- Co2PBr (11-20) surface (space group P-6m2, hexagonal), 6.5-Å-thick slab: PBE mean distance to the nearest neighbour 2.217 Å, distance between the film's outermost nuclei 6.340 Å, shortest distance between two atoms 2.138 Å
- Sc3Al2N5 (space group C2/m), (100) surface, 13.9 Å film: PBE mean distance to the nearest neighbour 2.039 Å, distance between the film's outermost nuclei 13.17 Å, shortest distance between two atoms 1.857 Å